Calculated properties

Crystal, System, Functional, Remark, "E(+2/+1) − EV, with EV of Si₀.₇₅Ge₀.₂₅ [eV]", "E(-1/-2) − EV, with EV of Si₀.₇₅Ge₀.₂₅ [eV]"
Pt on Si's site near the interface of pseudomorphic Si0.75Ge0.25 on Si(001), "2.1 Å into the Si0.75Ge0.25 from interface 1, at a site bonded to 4 Si", HISS, one site in one model; one charge is only metastable, -0.19, 1.19